Calculated properties

HSE06 on r²SCAN geometries run on GaP in No. 216, Cu dopant on the Ga sublattice at the P-core Lomer dislocation (pure edge), Burgers vector 1/2⟨110⟩, line along ⟨110⟩, glide plane (001), core structure: 5/7 ring, one defect per 15.4 Å of line (remark: the same calculation in r2SCAN missed its lab check in Si; includes the potential of a charged line, which depends on the cell; the crystal between the cell's cores is strongly sheared) finished: binding energy to the dislocation (positive if they attract, charge -2) = 1.38 eV, binding energy to the dislocation (positive if they attract, charge -1) = 0.97 eV
HSE06 on r²SCAN geometries run on Si in No. 227, Te substituting for Si at an undissociated 60° dislocation, Burgers vector 1/2⟨110⟩, line along ⟨110⟩, glide plane (111), core structure: glide set, with a 5/7 ring and its core atoms paired along the line, one defect per 15.4 Å of line (remark: the same calculation in r2SCAN missed its lab check) finished: binding energy to the dislocation (positive if they attract, Fermi level at mid-gap, charge +1 at the core and +2 in the bulk) = 0.80 eV, binding energy to the dislocation (positive if they attract, charge +2) = 0.43 eV, binding energy to the dislocation (positive if they attract, charge +1) = 0.99 eV, binding energy to the dislocation (positive if they attract, charge 0) = 1.30 eV
r²SCAN on PBEsol geometries run on Au in No. 225, substitutional Ni on the Au site at the 1/2⟨110⟩ 60° dislocation, dislocation with b = 1/2⟨110⟩ lying along ⟨110⟩ in the (111) slip plane, defect–image distance 8.7 Å along the line (remark: this method missed its lab check in other metals) finished: binding energy to the dislocation (positive if they attract) = 0.12 eV
HSE06 on r²SCAN geometries run on AlN in No. 186, H interstitial at an a-type TED, Burgers vector 1/3⟨11-20⟩, line along [0001], glide plane (1-100), core structure: 4 ring, one defect per 10.0 Å of line (remark: the same calculation in r2SCAN missed its lab check in Si; the clean core has a lower form, which was corrected for; the core shifts or is rebuilt, so it depends on the defects' spacing) finished: binding energy to the dislocation (positive if they attract, Fermi level 0.5 eV above the valence band) = 2.22 eV, binding energy to the dislocation (positive if they attract, Fermi level 3.72 eV above the valence band) = 2.78 eV
HSE06 on r²SCAN geometries run on GaSb in No. 216, Mg substituting for Ga at the Ga core of a 30° Shockley partial, Burgers vector 1/6⟨112⟩, line along ⟨110⟩, glide plane (111), core structure: glide set, with its core atoms paired along the line, one defect per 17.3 Å of line (remark: the same calculation in r2SCAN missed its lab check in Si; includes the potential of a charged line, which depends on the cell; an electronic state is unsure) finished: binding energy to the dislocation (positive if they attract, charge -1) = 0.22 eV
DFT (PBEsol) run on Ta in No. 229, argon replacing tantalum at the pure screw (1/2)⟨111⟩ dislocation, b = 1/2⟨111⟩, line direction ⟨111⟩, defect spacing of 8.5 Å along the line (remark: the same calculation in r2SCAN missed its lab check) finished: binding energy to the dislocation (positive if they attract) = 0.57 eV
HSE06 on r²SCAN geometries run on AlP in No. 216, substitutional Zn on the Al site at the P-core 30° Shockley partial, Burgers vector 1/6⟨112⟩, line along ⟨110⟩, glide plane (111), core structure: glide set, with its core atoms paired along the line, one defect per 15.5 Å of line (remark: the same calculation in r2SCAN missed its lab check in Si; includes the potential of a charged line, which depends on the cell) finished: binding energy to the dislocation (positive if they attract, Fermi level 1.08 eV above the valence band) = 0.46 eV, binding energy to the dislocation (positive if they attract, Fermi level 1.72 eV above the valence band) = 0.46 eV
HSE06 on r²SCAN geometries run on GaAs in No. 216, interstitial O at the core of the 90° Shockley partial dislocation with Ga core atoms, Burgers vector 1/6⟨112⟩, line along ⟨110⟩, glide plane (111), core structure: glide set, with the double-period reconstruction, one defect per 16.0 Å of line (remark: the same calculation in r2SCAN missed its lab check in Si; includes the potential of a charged line, which depends on the cell) finished: binding energy to the dislocation (positive if they attract, Fermi level 0.45 eV above the valence band) = 2.01 eV, binding energy to the dislocation (positive if they attract, Fermi level 1.19 eV above the valence band) = 1.37 eV
r2SCAN meta-GGA run on AlSb in F-43m, Te on Sb's site at the Al core of the 30° Shockley partial, Burgers vector 1/6⟨112⟩, line along ⟨110⟩, glide plane (111), core structure: glide set, with its core atoms paired along the line, one defect per 17.5 Å of line (remark: this method missed its lab check in Si; includes the potential of a charged line, which depends on the cell) finished: binding energy to the dislocation (positive if they attract, charge +1) = 0.34 eV
r2SCAN meta-GGA run on SiC in No. 216, substitutional S on the C site at the Si-core 30° Shockley partial, Burgers vector 1/6⟨112⟩, line along ⟨110⟩, glide plane (111), core structure: glide set, with its core atoms paired along the line, one defect per 12.3 Å of line (remark: this method missed its lab check in Si) finished: binding energy to the dislocation (positive if they attract, Fermi level 0.49 eV above the valence band) = 0.81 eV, binding energy to the dislocation (positive if they attract, Fermi level 1.72 eV above the valence band) = 0.88 eV
HSE06 on r²SCAN geometries run on ZnS in No. 216, substitutional S on the Zn site at the S-core 30° Shockley partial, Burgers vector 1/6⟨112⟩, line along ⟨110⟩, glide plane (111), core structure: glide set, unreconstructed, one defect per 15.2 Å of line (remark: the same calculation in r2SCAN missed its lab check in Si; the clean core has a lower form, which was corrected for; the core shifts or is rebuilt, so it depends on the defects' spacing) finished: binding energy to the dislocation (positive if they attract, Fermi level 1.42 eV above the valence band) = 1.78 eV, binding energy to the dislocation (positive if they attract, Fermi level 3.14 eV above the valence band) = 0.22 eV
r2SCAN meta-GGA run on InP in No. 216, C substituting for In at the In core of a 90° Shockley partial, Burgers vector 1/6⟨112⟩, line along ⟨110⟩, glide plane (111), core structure: glide set, with the double-period reconstruction, one defect per 16.7 Å of line (remark: this method missed its lab check in Si; the core shifts or is rebuilt, so it depends on the defects' spacing) finished: binding energy to the dislocation (positive if they attract, charge 0) = 1.51 eV
r2SCAN meta-GGA run on GaN in P63mc, Cu on Ga's site at the threading screw (c-type) dislocation, Burgers vector [0001], line along [0001], lowest core structure found, one defect per 10.4 Å of line (remark: this method missed its lab check in Si) finished: binding energy to the dislocation (positive if they attract, Fermi level at mid-gap, charge +1 at the core and -1 in the bulk) = 3.30 eV, binding energy to the dislocation (positive if they attract, charge +1) = 4.56 eV, binding energy to the dislocation (positive if they attract, charge 0) = 3.47 eV, binding energy to the dislocation (positive if they attract, charge -1) = 1.99 eV, binding energy to the dislocation (positive if they attract, charge -2) = 2.25 eV
r²SCAN on PBEsol geometries run on Pt in Fm-3m, V on Pt's site at the 1/2⟨110⟩ 60° dislocation, Burgers vector 1/2⟨110⟩, line along ⟨110⟩, glide plane (111), one defect per 8.3 Å of line (remark: this method missed its lab check in other metals; only the best place tried, as it's hardly bound or is repelled) finished: binding energy to the dislocation (positive if they attract) = 0.00 eV
r²SCAN on RPBE geometries run on Co in P63/mmc, interstitial C at the prismatic ⟨a⟩ edge dislocation, Burgers vector 1/3⟨11-20⟩, line along [0001], glide plane (1-100), one defect per 8.2 Å of line (remark: this method missed its lab check in other metals; this method wrongly puts fcc cobalt below hcp) finished: binding energy to the dislocation (positive if they attract) = 0.65 eV
r²SCAN on PBEsol geometries run on W in No. 229, substitutional V on the W site at the 1/2⟨111⟩ 71° mixed dislocation, dislocation with b = 1/2⟨111⟩ lying along ⟨111⟩ in the (110) slip plane, defect–image distance 8.2 Å along the line (remark: this method missed its lab check) finished: binding energy to the dislocation (positive if they attract) = 0.43 eV